DFT results

When gaseous Ru(OAc)3 (name: tris(acetato)ruthenium) is calculated with binary-encounter-Bethe (BEB) theory on Hartree-Fock orbitals with an ωB97M-V threshold (remark: not checked against measurements; its ionization threshold is unsure; Hartree-Fock's electronic state may differ from DFT's), the maximum total EI cross section is 24.5 Å² and the electron energy at the ionization cross section maximum is 92 eV.